Sr2Bi2O2Te3 (space group C2/m), holes by r2SCAN + spin-orbit coupling (remark: The undoped crystal's own electrons and holes change the coefficient by 10 μV/K or more up to 10¹⁹ per cm³ at 900 K, and the second set's often at heavier doping and lower temperature too. Those values hang on the gap, and on giving electrons and holes the same relaxation time. r2SCAN usually makes a gap too narrow. HSE06 gives these bands a gap of 0.84 eV) => Seebeck coefficient at room temperature and a carrier concentration of 1e+18 cm⁻³ 419 uV/K, Seebeck coefficient at room temperature and a carrier concentration of 1e+19 cm⁻³ 240 uV/K, Seebeck coefficient at room temperature and a carrier concentration of 1e+20 cm⁻³ 106 uV/K, Seebeck coefficient at room temperature and a carrier concentration of 1e+21 cm⁻³ 35 uV/K
La2ZnO4 (space group Pnma), electrons by HSE06 + spin-orbit coupling => Seebeck coefficient at room temperature and a carrier concentration of 1e+18 cm⁻³ -422 uV/K, Seebeck coefficient at room temperature and a carrier concentration of 1e+19 cm⁻³ -230 uV/K, Seebeck coefficient at room temperature and a carrier concentration of 1e+20 cm⁻³ -79 uV/K
CdSO4 (space group Cmcm), electrons by r2SCAN + spin-orbit coupling => Seebeck coefficient at room temperature and a carrier concentration of 1e+18 cm⁻³ -389 uV/K, Seebeck coefficient at room temperature and a carrier concentration of 1e+19 cm⁻³ -199 uV/K, Seebeck coefficient at room temperature and a carrier concentration of 1e+20 cm⁻³ -62 uV/K
BaB4O7 (barium tetraborate) (space group Pnma), electrons by r2SCAN + spin-orbit coupling => Seebeck coefficient at room temperature and a carrier concentration of 1e+18 cm⁻³ -622 uV/K, Seebeck coefficient at room temperature and a carrier concentration of 1e+19 cm⁻³ -424 uV/K, Seebeck coefficient at room temperature and a carrier concentration of 1e+20 cm⁻³ -234 uV/K, Seebeck coefficient at room temperature and a carrier concentration of 1e+21 cm⁻³ -72 uV/K
SrPdF6 (space group R-3), electrons by r2SCAN + spin-orbit coupling (remark: The electrons are so heavy that they may hop rather than move in bands, which the calculation assumes) => Seebeck coefficient at room temperature and a carrier concentration of 1e+18 cm⁻³ -779 uV/K, Seebeck coefficient at room temperature and a carrier concentration of 1e+19 cm⁻³ -580 uV/K, Seebeck coefficient at room temperature and a carrier concentration of 1e+20 cm⁻³ -383 uV/K, Seebeck coefficient at room temperature and a carrier concentration of 1e+21 cm⁻³ -191 uV/K
NaBaBi (space group P-62m), holes by r2SCAN + spin-orbit coupling (remark: The undoped crystal's own electrons and holes change the coefficient by 10 μV/K or more up to 10¹⁸ per cm³ at 600 K and up to 10¹⁹ at 900 K, and the second set's often at heavier doping and lower temperature too. Those values, of which some even have their sign reversed, hang on the gap, and on giving electrons and holes the same relaxation time. r2SCAN usually makes a gap too narrow. HSE06 gives these bands a gap of 0.47 eV) => Seebeck coefficient at room temperature and a carrier concentration of 1e+18 cm⁻³ 357 uV/K, Seebeck coefficient at room temperature and a carrier concentration of 1e+19 cm⁻³ 184 uV/K, Seebeck coefficient at room temperature and a carrier concentration of 1e+20 cm⁻³ 82 uV/K, Seebeck coefficient at room temperature and a carrier concentration of 1e+21 cm⁻³ 33 uV/K
K2CaV2O7 (space group P-1), electrons by HSE06 + spin-orbit coupling (remark: The electrons are so heavy that they may hop rather than move in bands, which the calculation assumes) => Seebeck coefficient at room temperature and a carrier concentration of 1e+18 cm⁻³ -749 uV/K, Seebeck coefficient at room temperature and a carrier concentration of 1e+19 cm⁻³ -551 uV/K, Seebeck coefficient at room temperature and a carrier concentration of 1e+20 cm⁻³ -352 uV/K, Seebeck coefficient at room temperature and a carrier concentration of 1e+21 cm⁻³ -151 uV/K
Na2Mg2RuH8 (space group Pbam), holes by r2SCAN + spin-orbit coupling (remark: The holes are so heavy that they may hop rather than move in bands, which the calculation assumes) => Seebeck coefficient at room temperature and a carrier concentration of 1e+18 cm⁻³ 689 uV/K, Seebeck coefficient at room temperature and a carrier concentration of 1e+19 cm⁻³ 491 uV/K, Seebeck coefficient at room temperature and a carrier concentration of 1e+20 cm⁻³ 294 uV/K, Seebeck coefficient at room temperature and a carrier concentration of 1e+21 cm⁻³ 107 uV/K
BaTa6O16 (space group Amm2), holes by HSE06 + spin-orbit coupling => Seebeck coefficient at room temperature and a carrier concentration of 1e+18 cm⁻³ 629 uV/K, Seebeck coefficient at room temperature and a carrier concentration of 1e+19 cm⁻³ 431 uV/K, Seebeck coefficient at room temperature and a carrier concentration of 1e+20 cm⁻³ 235 uV/K, Seebeck coefficient at room temperature and a carrier concentration of 1e+21 cm⁻³ 60 uV/K
ordered In1.75Ga0.25O3 (space group C2/c), holes by r2SCAN + spin-orbit coupling (remark: The holes are so heavy that they may hop rather than move in bands, which the calculation assumes) => Seebeck coefficient at room temperature and a carrier concentration of 1e+18 cm⁻³ 776 uV/K, Seebeck coefficient at room temperature and a carrier concentration of 1e+19 cm⁻³ 578 uV/K, Seebeck coefficient at room temperature and a carrier concentration of 1e+20 cm⁻³ 380 uV/K, Seebeck coefficient at room temperature and a carrier concentration of 1e+21 cm⁻³ 190 uV/K
CuMg2GaSe4 (space group I-42m), holes by HSE06 + spin-orbit coupling => Seebeck coefficient at room temperature and a carrier concentration of 1e+18 cm⁻³ 539 uV/K, Seebeck coefficient at room temperature and a carrier concentration of 1e+19 cm⁻³ 346 uV/K, Seebeck coefficient at room temperature and a carrier concentration of 1e+20 cm⁻³ 181 uV/K, Seebeck coefficient at room temperature and a carrier concentration of 1e+21 cm⁻³ 76 uV/K
Pt2NiGe (space group Fmmm), electrons by HSE06 + spin-orbit coupling => Seebeck coefficient at room temperature and a carrier concentration of 1e+18 cm⁻³ 20 uV/K, Seebeck coefficient at room temperature and a carrier concentration of 1e+19 cm⁻³ 19 uV/K, Seebeck coefficient at room temperature and a carrier concentration of 1e+20 cm⁻³ 14 uV/K, Seebeck coefficient at room temperature and a carrier concentration of 1e+21 cm⁻³ -17 uV/K